Calculated properties

formula, symmetry, system, method, remark, conduction band minimum below the vacuum level [eV], experiment
ZrSiC2 (11-20), P63mc, 6.6 Å film, GGA-PBEsol, -, 2.86, -
rh-diindium trioxide (0001), -, 9.7 Å film, PBEsol+D3(BJ), -, 5.15, In2O3 (Ia-3): electron affinity 4.45 eV
ordered In0.5Sc0.5N (11-20), P3m1, 3.5 Å film, GGA-PBEsol, -, 2.97, -
ilmenite nickel titanium trioxide (0001), R-3, 13.8 Å film, PBEsol+U, -, 6.57, -
indium(II) sulfide (InS), P63/mmc, "nanosheet, 2 layers", HSE06@PBE, -, 4.50, -
MoSeTe, -, sheet, GGA-PBEsol, doubtful, 3.44, -
hafnium tin oxide HfSnO4, Cmmm, "(100) surface plane, 13.5 Å film", HSE06@PBE, -, 5.53, -
cadmium metagermanate (CdGeO3), R-3c, "(11-20) surface plane, 10.6 Å film", LDA, "doubtful: the cells may differ in a second way, such as a distortion that only some of them made, so their differences needn't come from the stated change", 5.35, -
Mo3SeS5, -, nanosheet, HSE06, doubtful, 4.25, -
thortveitite-type cadmium diarsenate (110), C2/m, 16.7 Å film, GGA-PBEsol, -, 5.67, -
ZrO2, P42/nmc, "(100) surface, 7.1 Å film", LDA, -, 2.71, ZrO2 (phase not stated): electron affinity 2.5 eV
SiO2, I-4, "(110) surface, 6.3 Å film", GGA-PBE, -, 4.71, SiO2 (amorphous): electron affinity 0.9 eV (298 K)
ordered Mg0.6Zn0.4O (010), Immm, 6.4 Å film, GGA-PBE, -, 2.86, -
rhombohedral elemental bismuth (0001), R-3m, 3.9 Å film, revPBE, -, 3.99, -
ilmenite-type magnesium metagermanate (11-20), R-3, 9.8 Å film, LDA, -, 4.56, -
YScO3, P3m1, "(11-20) surface, 7.1 Å film", MS2, -, 1.45, -
ordered Hf0.5Zr0.5S2, P2/m, "nanosheet, 1 layer", optB88-vdW, -, 5.64, -
BaTiNi2Sb2, R3m, "(11-20) surface, 4.3 Å film", GGA-PBE, -, 3.06, -
ordered Bi2Se0.5Te2.5, P2/m, "nanosheet, 2 layers", r2SCAN+D4, -, 4.46, -
RbF, Fm-3m, "(001) surface, 13.7 Å film", LDA, -, 0.91, -
MgF2, Pa-3, "(001) surface, 5.0 Å film", PBE0@PBE, -, 1.90, -
zirconium(IV) silicate (ZrSiO4), -, "(001)-oriented slab, about 13 Å thick, with S for the outermost O", GGA-PBE, -, 4.54, -
gallium aluminum arsenide GaAl2As3, P3m1, "(11-20) surface plane, 6.0 Å film", LDA, -, 5.16, -
Ga3AlN4, P3m1, "(11-20) surface, 6.4 Å film", GGA-PBE, -, 3.95, -
ordered WS1.5Se0.5, Pm, "nanosheet, 1 layer", PBE+D3(BJ), doubtful, 3.46, -
zincblende indium monoantimonide (110), F-43m, 9.3 Å film, r²SCAN, -, 3.85, "electron affinity 4.59 eV (single crystal, (110) face, photoelectric threshold minus gap)"
SnPt2S2Se4, -, nanosheet, r²SCAN, -, 4.34, -
Zn5S4Te, I-4m2, "(100) surface, 7.9 Å film", GGA-PBE, -, 3.72, -
wurtzite magnesium monoxide (10-10), P63mc, 11.4 Å film, MS2, -, 2.35, MgO (Fm-3m): electron affinity 1 eV
lead cadmium telluride Pb3CdTe4, R-3m, "(11-20) surface plane, 11.2 Å film", GGA-PBEsol, -, 4.09, -
ordered Sn0.5Ge0.5O2 (100), P-421m, 9.2 Å film, HSE06@PBE, -, 6.07, -
ScAlN2, Pna21, "(010) surface, 13.7 Å film", r²SCAN, -, 1.70, -